DFT results

When the (10-11) surface of AuAg4 (R-3m, no. 166) (4.9 Å thin film) is calculated with PET-OMAD-S (machine-learned potential), the surface formation energy is 1.14 J m⁻².